Calculated properties

Crystal & System & Theory & Remark & Result \\
\hline
amorphous Ga-Zn oxide (Ga:Zn = 1:5) & Zn atom (bonded to 4 O at 1.96 to 2.02 Å), defect-free, quenched sample 7 & r2SCAN & such values missed their lab check; a learned potential made the glass & C_Q(⁶⁷Zn) 28.4 MHz; quadrupolar asymmetry 0.38 \\
amorphous Ga-Zn mixed oxide with a molar Ga-to-Zn ratio of 1:2 & Zn atom (bonded to 3 O and 1 H; to 4 O without the defect; 1.84 Å from the defect) at an O vacancy holding one H (charge +1; as H on metal; the missing O was bonded to 1 Ga and 3 Zn; nearest metals Ga at 1.8 Å, Zn at 2.3 Å, Zn at 2.4 Å, Zn at 2.5 Å and Zn at 3.6 Å) & LAK on r2SCAN geometries & such values missed their lab check; a learned potential made the glass; the sign means little, as η is near 1 & C_Q(⁶⁷Zn) -26.2 MHz \\
amorphous Ga-Zn oxide (Ga:Zn = 1:1) & Zn atom (bonded to 4 O; 2.90 Å from the defect) (the lower in coupling of 2 such) at interstitial H (charge -1; as H on metal; nearest metals Zn at 1.6 Å, Zn at 1.8 Å, Ga at 2.8 Å, Zn at 2.9 Å and Zn at 2.9 Å) & LAK on r2SCAN geometries & such values missed their lab check; a learned potential made the glass; usually not the lowest form at this charge & C_Q(⁶⁷Zn) -18.0 MHz \\
a-InGaZnO (In:Ga:Zn = 1:3:6) & Zn atom (bonded to 4 O; 3.16 Å from the defect) at an O vacancy with one H 2.5 Å away (charge -1; as H on metal; the missing O was bonded to 1 Ga and 2 Zn; the metals nearest to the vacant site are Zn at 1.3 Å, Ga at 1.7 Å, Ga at 2.8 Å, Zn at 2.9 Å and Zn at 3.4 Å) & LAK on r2SCAN geometries & such values missed their lab check; a learned potential made the glass; metals trap two of the electrons, and in HSE06 such forms are almost never as stable as charge +1 & C_Q(⁶⁷Zn) -19.7 MHz \\
amorphous In-Zn mixed oxide with a molar In-to-Zn ratio of 1:2 & Zn atom (bonded to 4 O at 1.93 to 2.09 Å) (the higher in coupling of 2 such), defect-free, quenched sample 4 & r2SCAN & such values missed their lab check; a learned potential made the glass & C_Q(⁶⁷Zn) 24.5 MHz; quadrupolar asymmetry 0.45 \\
amorphous In-Zn mixed oxide with a molar In-to-Zn ratio of 1:5 & Zn atom (bonded to 4 O at 1.88 to 2.02 Å), defect-free, quenched sample 4 & HSE06 on r2SCAN geometries & such values missed their lab check; a learned potential made the glass & C_Q(⁶⁷Zn) -23.9 MHz \\
amorphous In-Ga-Zn oxide (In:Ga:Zn = 2:1:3) & Zn atom (bonded to 4 O and 1 H; to 4 O without the defect; 1.73 Å from the defect) at interstitial H (charge -1; as H on metal; nearest metals Zn at 1.6 Å, Zn at 1.7 Å, Ga at 2.5 Å, Zn at 2.5 Å and Ga at 3.0 Å) & HSE06 on r2SCAN geometries & such values missed their lab check; a learned potential made the glass; usually not the lowest form at this charge & C_Q(⁶⁷Zn) -20.4 MHz \\
amorphous Ga-Zn mixed oxide with a molar Ga-to-Zn ratio of 2:1 & Zn atom (bonded to 4 O; 3.30 Å from the defect) at an O vacancy (charge +2; the missing O was bonded to 3 Ga; nearest metals Ga at 2.5 Å, Ga at 3.3 Å, Zn at 3.3 Å, Zn at 3.4 Å and Ga at 3.5 Å) & HSE06 on r2SCAN geometries & such values missed their lab check; a learned potential made the glass; includes a lasting rearrangement of the glass & C_Q(⁶⁷Zn) -17.5 MHz \\
amorphous In-Zn oxide (In:Zn = 1:3) & Zn atom (bonded to 3 O; to 4 O without the defect; 2.60 Å from the defect) at an O vacancy (charge +2; the missing O was bonded to 1 In and 3 Zn; nearest metals Zn at 2.2 Å, Zn at 2.2 Å, In at 2.6 Å, Zn at 2.6 Å and Zn at 3.5 Å) & r2SCAN & such values missed their lab check; a learned potential made the glass & C_Q(⁶⁷Zn) 53.4 MHz; quadrupolar asymmetry 0.38 \\
amorphous phase of InGaZnO$_{4}$ (270 K/ps quench) & Zn atom (bonded to 6 O; 3.66 Å from the defect) at two interstitial H from a split H2 (charge 0; as one H on metal and a hydroxyl; the metals nearest to either H are Zn at 1.7 Å, In at 2.1 Å, Zn at 2.5 Å, Zn at 2.5 Å and In at 2.7 Å) & r2SCAN & such values missed their lab check; a learned potential made the glass & C_Q(⁶⁷Zn) 11.7 MHz; quadrupolar asymmetry 0.88 \\
a-InGaZnO (In:Ga:Zn = 5:1:6) & Zn atom (bonded to 4 O at 1.94 to 1.99 Å) (the higher in coupling of 2 such), defect-free, quenched sample 7 & r2SCAN & such values missed their lab check; a learned potential made the glass & C_Q(⁶⁷Zn) 20.5 MHz; quadrupolar asymmetry 0.43 \\
a-InGaZnO (In:Ga:Zn = 1:1:2) & Zn atom (bonded to 4 O; 3.72 Å from the defect) at an O vacancy (charge +2; the missing O was bonded to 1 Ga and 3 Zn; nearest metals Zn at 2.2 Å, Zn at 2.3 Å, Zn at 2.3 Å, Ga at 2.7 Å and Zn at 3.2 Å) & r2SCAN & such values missed their lab check; a learned potential made the glass & C_Q(⁶⁷Zn) 12.3 MHz; quadrupolar asymmetry 0.69 \\
amorphous Ga-Zn mixed oxide with a molar Ga-to-Zn ratio of 5:1 & Zn atom (bonded to 5 O; 2.37 Å from the defect) at interstitial H (charge +1; as a hydroxyl; nearest metals Ga at 2.3 Å, Zn at 2.4 Å, Zn at 2.8 Å, Ga at 3.0 Å and Ga at 3.3 Å) & HSE06 on r2SCAN geometries & such values missed their lab check; a learned potential made the glass & C_Q(⁶⁷Zn) -6.9 MHz \\